First-principles data

Formula  Symmetry  Case  Theory  Remark  Result  experiment
Cr9W4  R-3m  (0001) in-plane biaxial strain of -2.4%, no out-of-plane cell relaxation  SG4  -  mean density of states in a window of roughly ±0.4 eV centred on E_F 1.072 states/eV per atom  -
NbSe  P-6m2  -  RPA@r2SCAN  -  heat of formation -0.71 eV per atom  -
ReCo2Si  Fm-3m  -  WC  -  total magnetic moment per atom 0.68 Bohr magnetons per atom  -
RuGa2  Fddd  +0.5% biaxial strain in the (001) plane  GW (G0W0 from r2SCAN)  -  calculated energy gap 0.99 eV  unstrained RuGa2 (Fddd): band gap 0.42 eV (thermal gap)
GaAg7  Pmmm  -  PET-OMAD-S (machine-learned potential)  without LO-TO splitting  highest-frequency Γ mode without LO–TO splitting 184 cm-1  -
PbSnOs  Ima2  -  hybrid DFT (HSE06)  -  atomic volume 20.4 A^3/atom  -
NbTaBi2O8  P2/c  -  hybrid DFT (HSE06)  -  calculated energy gap 3.96 eV  -
Os2TaMg  P4/mmm  -  DFT (r2SCAN)  -  atomic volume 15.5 A^3/atom  -
Hg5Se4Te  P3m1  -  optB88-vdW  doubtful: it includes the strain energy of another functional's geometry  heat of formation -0.24 eV per atom  -
TiHfCSi  Pm  -  DFT (LDA)  -  mean density of states in a window of roughly ±0.2 eV centred on E_F 0.388 states/eV per atom  -
TiMoSe4  Cmm2  on the lattice of WMoSe4  r2SCAN+rVV10  -  average nearest-neighbour interatomic distance 2.521 angstrom; average nearest-neighbor distance at the 6-coordinate Ti site 2.542 angstrom  -
Li10Zn4O9  P42/nmc  -  rigid-ion Morse (force field)  -  atomic volume 9.6 A^3/atom  -
Bi3CuAuCo  P-3m1  -  DFT-PBEsol  -  mean density of states in a window of roughly ±0.4 eV centred on E_F 0.654 states/eV per atom  -
Ca2GeS3  C2/c  -  DFT (r2SCAN)  -  energy at which optical absorption first reaches 10 per micrometre 2.721 eV; power reflection coefficient at 589 nm 24.47 %; n(589 nm) 2.958; k (589 nm) 0.000; n(193 nm) 1.480; k (193 nm) 1.719  -
CoIrZr  Imma  (010) in-plane biaxial strain of -1.5%, no out-of-plane cell relaxation  DFT-PBEsol  -  mean density of states in a window of roughly ±0.2 eV centred on E_F 1.083 states/eV per atom; E(ε) − E(0) 12.31 meV per atom; direction-averaged in-plane stress σ_ip (positive for tension) -9.111 GPa  -
Sn5SSe4  C2/m  -  DFT-PBEsol  -  calculated energy gap 0.00 eV  -